Computed values

[B3LYP-D4/C-PCM] aqueous-phase TS1 for cleavage of the Zr-O bond of the ZrO2 cluster model Zr(OH)F2-OZr(OH)3 by H2O2, with the O-O bond of H2O2 conserved, 3 further explicit waters, etchant at 1 mol/L, a path on which the metal first binds the new group; at this point: Zr-O forms: length of the Zr–O bond to the leaving group = 1.954 angstrom, unsigned wavenumber of the imaginary mode = 83 1/cm, length of the partially formed Zr-O bond = 2.966 angstrom, angle between the forming bond and the leaving-group bond = 71 °